Calculated properties

At the DFT (PBEsol) level, Ni4FeMn3 (P4/mmm) (remark: without LO-TO splitting) shows an ω_max(Γ) of 279 cm-1.